{"formula": "Mg3Hf2TiN6", "sg": "C2/m", "case": "(100) surface, 19.8 Å film", "xc": "r²SCAN", "ionization potential [eV]": 4.0}
{"formula": "TaRh5Ga4", "sg": "P4/mmm", "case": "(110) surface, 8.3 Å thin film", "xc": "HSEsol", "theoretical band gap [eV]": 0.0}
{"formula": "ordered Mg0.5Zn0.5Te", "sg": "I-42d", "case": "(110) surface, 6.7 Å thin film", "xc": "r²SCAN", "electron affinity [eV]": 3.4}
{"formula": "DyAgTe2", "sg": "P-421m", "xc": "PBEsol+SOC", "net moment [μB per atom]": 1.2}